Calculated properties

K2In2AsP (P-1, No. 2)
functional: BEEF-vdW
remark: doubtful: it includes the strain energy of another functional's geometry
energy of mixing from KInP and KInAs in the C2/m structure: 1.530 meV/atom